Simulation summary

* Ba<sub>4</sub>LaIr<sub>3</sub>O<sub>12</sub> [C2/m, #12]: r2SCAN meta-GGA electron effective mass along [100] 1.3 m_0, electron effective mass along the b axis 9.9 m_0
* Rb<sub>3</sub>CuMg<sub>2</sub>Cl<sub>9</sub> [C2/m, #12]: r2SCAN+rVV10 electron effective mass along the b axis 2.2 m_0, effective mass of electrons normal to the (100) plane 5.8 m_0, electron effective mass along c 34 m_0